With rev-vdW-DF2, we obtain for CH₃CH(CH₃)OH adsorbed on Ru(0001) precovered with 2.9 tmm per nm² (1.02 nm² cell, tmm: trimethylenemethane) (remark: this method missed its lab check on clean surfaces) an adsorption energy (negative if bound) of -0.34 eV.